Crystal  Symmetry  System  Method  Remark  Result
CuAl2  I4/mcm  free-standing 0.57 nm thick (110) film, 5 atomic layers, both faces Al-terminated and cut 1.35 Å above the next Al layer, with 4.9 Cl atoms/nm² adsorbed in an ordered layer on the top face  PBEsol on rescaled r2SCAN geometries  this method missed its lab check on elements' work functions  average work function of the top and bottom surfaces 4.44 eV
initially bare Al(111), after adsorbing 4.8 H per nm²  -  0.83 nm² cell  r2SCAN+rVV10  a rebuilt layer, which a real surface needn't reach; this method missed its lab check on level shifts  Φ 4.36 eV; change in surface work function compared with the surface before modification 0.18 eV
W(110) slab, initially bare, with O surface coverage of 3.5 atoms per square nanometre  -  surface unit cell of 0.85 nm²  rev-vdW-DF2//r2SCAN+rVV10  r2SCAN+rVV10 missed its lab check on level shifts  Φ 4.97 eV; change in surface work function compared with the surface before modification -0.03 eV
an adlayer of atomic H on Ir(111)  -  1.03 nm² cell  rev-vdW-DF2  -  work function for an areal density of 7.8 adsorbates per nm² 5.63 eV; average net Bader charge on each adsorbate at 7.8 nm^-2 -0.05 e; work function for an areal density of 9.7 adsorbates per nm² 5.61 eV; average net Bader charge on each adsorbate at 9.7 nm^-2 -0.05 e; work function for an areal density of 11.6 adsorbates per nm² 5.59 eV; average net Bader charge on each adsorbate at 11.6 nm^-2 -0.05 e
epitaxial Re strained to the in-plane lattice of Rh(111)  -  1 atomic layer  r2SCAN+rVV10  the slab's magnetism may be an artefact  Φ 5.66 eV; shortest bond from the contact layer to a substrate Rh atom 2.60 angstrom; Bader charge per atom in the first layer 0.15 e; unsigned Hirshfeld spin moment per atom in the outermost layer 0.00 μ_B; surface-layer d-band centre with respect to the Fermi level -1.04 eV
epitaxial Ti strained to the in-plane lattice of Au(110)  -  2 ML thick  r2SCAN+rVV10  -  Φ 3.50 eV; shortest bond from the contact layer to a substrate Au atom 2.78 angstrom; Bader charge per atom in the first layer 0.76 e; unsigned Hirshfeld spin moment per atom in the outermost layer 1.71 μ_B; surface-layer d-band centre with respect to the Fermi level 1.08 eV
layer of I(ads) on (Mo,N)-terminated β-Mo₂N(001)  -  1.08 nm² surface supercell  rev-vdW-DF2  -  work function for an areal density of 0.9 adsorbates per nm² 4.17 eV; average net Bader charge on each adsorbate at 0.9 nm^-2 -0.41 e; work function for an areal density of 1.9 adsorbates per nm² 4.15 eV; average net Bader charge on each adsorbate at 1.9 nm^-2 -0.41 e; work function for an areal density of 2.8 adsorbates per nm² 4.11 eV; average net Bader charge on each adsorbate at 2.8 nm^-2 -0.41 e
RhAl  Pm-3m  free-standing 0.44 nm diameter [111] nanowire, 6 atoms per repeat, as Al3Rh3  r2SCAN meta-GGA  this method missed its lab check on elements' work functions; magnetic here, unlike the bulk, perhaps spuriously  work function Φ 4.70 eV